At the PBE0-D3(BJ)//ωB97X-D3(BJ) level, the gas-phase ligand exchange Ir(acac)(cod) + Si2H6 → IrH(cod) + CH3C(O)CHC(CH3)OSiH2SiH3 (acac: acetylacetonate, cod: 1,5-cyclooctadiene) (remark: not checked against measurements) shows a reaction enthalpy ΔHr (298 K) of 161.8 kJ mol⁻¹.
At the PBE0-D3(BJ)//ωB97X-D3(BJ) level, the reaction SiH2Cl2(g) + SiH4(g) → SiH3SiH2Cl(g) + HCl(g) (remark: not checked against measurements) shows a reaction enthalpy ΔHr (298 K) of 86.7 kJ mol⁻¹.